Computed values

Task: estimate the r²SCAN result for As2Ga (Pa-3).
Answer: shear modulus (Hill average) 35.36 GPa, Young's modulus (Hill average) 90.85 GPa, elastic constant C11 123.0 GPa, elastic constant C12 43.83 GPa, elastic constant C44 32.79 GPa and Poisson's ratio (Hill average) 0.284

Task: estimate the PET-OMat-S (machine-learned potential) result for Ti3Ru (Immm).
Answer: shear modulus (Hill average) 58.42 GPa, Young's modulus (Hill average) 153.9 GPa, Poisson's ratio (Hill average) 0.317, longitudinal speed of sound in a polycrystal 5.819 km/s, transverse speed of sound in a polycrystal 3.011 km/s and elastic Debye temperature 400.2 K

Q: What does MACE-MPA-0 (machine-learned potential) give for Cu2LaSi3 (P6/mmm)?
A: The shear modulus (Hill average) is 29.61 GPa, the Young's modulus (Hill average) is 80.40 GPa, the elastic constant C11 is 118.8 GPa, the elastic constant C12 is 85.03 GPa, the elastic constant C13 is 61.29 GPa and the elastic constant C33 is 205.4 GPa.

Q: What does GGA-PBEsol give for sphalerite-type CdTe?
A: The shear modulus (Hill average) is 14.03 GPa, the Young's modulus (Hill average) is 37.84 GPa, the elastic constant C11 is 52.95 GPa, the elastic constant C12 is 35.96 GPa and the elastic constant C44 is 19.64 GPa.
Experiment gives CdTe (F-43m) a shear modulus of 14.2 GPa, a Young's modulus of 38.4 GPa, a C11 of 53.5 GPa (300 K), a C12 of 36.8 GPa (cubic, single crystal) and a C44 of 19.6 GPa (zinc blende).

Task: estimate the PET-MAD-S 1.6 (machine-learned potential) result for AgAu2Cu (P4/mmm).
Answer: shear modulus (Hill average) 32.55 GPa, Young's modulus (Hill average) 89.18 GPa, elastic constant C11 156.3 GPa, elastic constant C12 86.33 GPa, elastic constant C13 102.9 GPa and elastic constant C33 131.6 GPa

Q: What does PET-OMAD-S (machine-learned potential) give for half-Heusler RhScTe?
A: The shear modulus (Hill average) is 39.37 GPa, the Young's modulus (Hill average) is 105.0 GPa, the elastic constant C11 is 151.2 GPa, the elastic constant C12 is 81.58 GPa, the elastic constant C44 is 42.74 GPa and the Poisson's ratio (Hill average) is 0.333.

Q: What does MACE-MPA-0 (machine-learned potential) give for ordered Sn0.8Ge0.2Te (R-3m)?
A: The shear modulus (Hill average) is 22.05 GPa, the Young's modulus (Hill average) is 55.69 GPa, the elastic constant C11 is 67.04 GPa, the elastic constant C12 is 18.37 GPa, the elastic constant C13 is 31.29 GPa and the elastic constant C33 is 56.72 GPa.

Task: estimate the SevenNet-0 (machine-learned potential) result for Ag2Br4Zn (I-4).
Answer: shear modulus (Hill average) 2.89 GPa, Young's modulus (Hill average) 8.00 GPa, elastic constant C11 15.80 GPa, elastic constant C12 13.56 GPa, elastic constant C13 9.53 GPa and elastic constant C33 12.38 GPa

Q: What does PET-OMat-S (machine-learned potential) give for BaBi2CaZn (Cmc21)?
A: The shear modulus (Hill average) is 18.66 GPa, the Young's modulus (Hill average) is 46.55 GPa, the Poisson's ratio (Hill average) is 0.247, the longitudinal speed of sound in a polycrystal is 2.937 km/s, the transverse speed of sound in a polycrystal is 1.702 km/s and the elastic Debye temperature is 173.5 K.

Task: estimate the PET-OMAD-S (machine-learned potential) result for CoAsTe (Pmn21).
Answer: shear modulus (Hill average) 66.53 GPa, Young's modulus (Hill average) 167.7 GPa, Poisson's ratio (Hill average) 0.260, longitudinal speed of sound in a polycrystal 5.064 km/s, transverse speed of sound in a polycrystal 2.882 km/s and elastic Debye temperature 363.5 K

Q: What does N12 give for BiIn4NP2 (Pmm2)?
A: The shear modulus (Hill average) is 17.90 GPa, the Young's modulus (Hill average) is 48.96 GPa, the Poisson's ratio (Hill average) is 0.368, the longitudinal speed of sound in a polycrystal is 3.727 km/s, the transverse speed of sound in a polycrystal is 1.704 km/s and the elastic Debye temperature is 195.4 K.

Task: estimate the SevenNet-l3i5 (machine-learned potential) result for AlGaHf4Ni4Sb2 (I-4).
Answer: shear modulus (Hill average) 42.15 GPa, Young's modulus (Hill average) 114.7 GPa, highest zone-centre vibration of the computed cell 250.9 cm⁻¹, energy of mixing from Hf2Ni2AlSb and Hf2Ni2GaSb in the I-42d structure 0.456 meV/atom, Poisson's ratio (Hill average) 0.360 and longitudinal speed of sound in a polycrystal 4.458 km/s

Task: estimate the PET-OMat-S (machine-learned potential) result for RuSiY (P4/nmm).
Answer: shear modulus (Hill average) 53.93 GPa, Young's modulus (Hill average) 136.7 GPa, elastic constant C11 202.2 GPa, elastic constant C12 71.81 GPa, elastic constant C13 59.29 GPa and elastic constant C33 125.0 GPa

Q: What does GGA-PBEsol give for CN2Zn (R-3m)?
A: The shear modulus (Hill average) is 32.86 GPa, the Young's modulus (Hill average) is 90.55 GPa, the elastic constant C11 is 157.3 GPa, the elastic constant C12 is 70.97 GPa, the elastic constant C13 is 86.56 GPa and the elastic constant C33 is 412.6 GPa.

Q: What does PET-OMAD-S (machine-learned potential) give for Ag2HgS2SnTe2 (Fmm2)?
A: The shear modulus (Hill average) is 11.58 GPa, the Young's modulus (Hill average) is 32.15 GPa, the Poisson's ratio (Hill average) is 0.388, the longitudinal speed of sound in a polycrystal is 3.170 km/s, the transverse speed of sound in a polycrystal is 1.356 km/s and the elastic Debye temperature is 150.0 K.

Q: What does PET-MAD-S 1.6 (machine-learned potential) give for C2MoSc (P63/mmc)?
A: The shear modulus (Hill average) is 146.8 GPa, the Young's modulus (Hill average) is 367.2 GPa, the elastic constant C11 is 437.8 GPa, the elastic constant C12 is 168.3 GPa, the elastic constant C13 is 145.9 GPa and the elastic constant C33 is 415.2 GPa.

Task: estimate the PET-OMat-S (machine-learned potential) result for CuIr7 (Fm-3m).
Answer: shear modulus (Hill average) 152.2 GPa, Young's modulus (Hill average) 390.3 GPa, elastic constant C11 447.1 GPa, elastic constant C12 224.8 GPa, elastic constant C44 187.8 GPa and Poisson's ratio (Hill average) 0.282

Q: What does PET-OMat-S (machine-learned potential) give for TaNbMo8 (Cmmm)?
A: The shear modulus (Hill average) is 100.3 GPa, the Young's modulus (Hill average) is 263.8 GPa, the highest zone-centre vibration of the computed cell is 256.4 cm⁻¹, the energy of mixing from TaMo4 and NbMo4 in the I4/mmm structure is 0.618 meV/atom, the Poisson's ratio (Hill average) is 0.315 and the longitudinal speed of sound in a polycrystal is 5.900 km/s.

Task: estimate the PET-OMat-S (machine-learned potential) result for AlPt2SbZr2 (I-42d).
Answer: shear modulus (Hill average) 65.13 GPa, Young's modulus (Hill average) 168.8 GPa, elastic constant C11 217.3 GPa, elastic constant C12 101.9 GPa, elastic constant C13 98.15 GPa and elastic constant C33 210.5 GPa

Q: What does SevenNet-l3i5+D3(BJ) (machine-learned potential) give for ordered Cs1.5K0.5S (P-4m2)?
A: The shear modulus (Hill average) is 4.76 GPa, the Young's modulus (Hill average) is 12.98 GPa, the elastic constant C11 is 22.48 GPa, the elastic constant C12 is 16.24 GPa, the elastic constant C13 is 9.55 GPa and the elastic constant C33 is 28.78 GPa.

Q: What does PET-OMAD-S (machine-learned potential) give for AgAl2Ru3Ti2 (P4/mmm)?
A: The shear modulus (Hill average) is 91.96 GPa, the Young's modulus (Hill average) is 234.7 GPa, the elastic constant C11 is 328.4 GPa, the elastic constant C12 is 109.1 GPa, the elastic constant C13 is 110.1 GPa and the elastic constant C33 is 263.1 GPa.

Task: estimate the MACE-MPA-0 (machine-learned potential) result for BiCs3O9Ta2 (P-3m1).
Answer: shear modulus (Hill average) 57.08 GPa, Young's modulus (Hill average) 125.8 GPa, elastic constant C11 130.9 GPa, elastic constant C12 13.91 GPa, elastic constant C13 11.36 GPa and elastic constant C33 138.7 GPa

Task: estimate the SevenNet-0 (machine-learned potential) result for CsN4RbV2 (F-43m).
Answer: shear modulus (Hill average) 30.07 GPa, Young's modulus (Hill average) 82.39 GPa, highest zone-centre vibration of the computed cell 905.0 cm⁻¹, Poisson's ratio (Hill average) 0.370, longitudinal speed of sound in a polycrystal 5.832 km/s and transverse speed of sound in a polycrystal 2.651 km/s

Q: What does PET-OMAD-S (machine-learned potential) give for N3Ta2W (R32)?
A: The shear modulus (Hill average) is 192.2 GPa, the Young's modulus (Hill average) is 484.5 GPa, the highest zone-centre vibration of the computed cell is 543.0 cm⁻¹, the energy of mixing from WN and TaN in the P-6m2 structure is -46.95 meV/atom, the Poisson's ratio (Hill average) is 0.260 and the longitudinal speed of sound in a polycrystal is 6.175 km/s.